{"formula": "monoclinic ZrO₂", "case": "Al dopant on a Zr site next to a Ga dopant on a Zr site (Al_Zr–Ga_Zr), charge -1, spin 1/2, about C1 symmetry, nucleus: Zr with 7 O at 2.05 to 2.28 Å, 3.44 Å from the atom with the most spin", "xc": "r2SCAN on HSE06 geometries", "remark": "this charge is never the stable one", "e²qQ/h (⁹¹Zr) [MHz]": -25.6, "spin density integrated over the atom's Voronoi cell [electrons]": -0.001}